Calculated properties

Ba1 Cd1 O2 (space group P3_121); BEEF-vdW; ΔEf -1.89 eV atom⁻¹
Cd1 Ir2 Sr2 Zn3 (space group Pm); r2SCAN+rVV10; ΔEf -0.23 eV atom⁻¹